First-principles data

Q: What does r2SCAN meta-GGA give for ordered AlSnSe0.5S1.5 (Fmm2, #42)?
A: The mean Se–neighbor distance (2 nearest neighbors) is 2.419 angstrom.

Q: What does r2SCAN+D3(BJ) give for As4O2SeS3 (P1, #1)?
A: The mean Se–neighbor distance (2 nearest neighbors) is 2.444 angstrom.

Q: What does HSE06 hybrid DFT give for Cs2MgPbSe2S2 (C2, #5)?
A: The mean Se–neighbor distance (2 nearest neighbors) is 2.641 angstrom and the mean S–neighbor distance (2 nearest neighbors) is 2.514 angstrom.

Task: estimate the DFT (PBEsol) result for SrAl2TeSe3 (Aem2, #39).
Answer: mean Se–neighbor distance (2 nearest neighbors) 2.413 angstrom

Task: estimate the r2SCAN+rVV10 result for PdSnSeS2 (C2/m, #12).
Answer: mean Se–neighbor distance (2 nearest neighbors) 2.454 angstrom and mean S–neighbor distance (2 nearest neighbors) 2.383 angstrom

Task: estimate the HSE06 hybrid DFT result for Hg6SeSTe4 (C2) (remark: doubtful: two programs disagree under PBEsol).
Answer: mean Se–neighbor distance (2 nearest neighbors) 2.494 angstrom and mean S–neighbor distance (2 nearest neighbors) 2.377 angstrom